First-principles data

## Zn on Al's site near the interface of amorphous Al2O3 on amorphous InGa3Zn2O8, 1.3 Å into the amorphous Al2O3 from interface 2, at a site bonded to 4 O
DFT (r2SCAN) results
remark: one site in one model; the glass itself may hold the carrier; a charge may be bound only by the small cell; the same calculation in HSE06 missed its lab check
(0/-1) charge transition level above the a-InGa3Zn2O8 VBM: 0.34 eV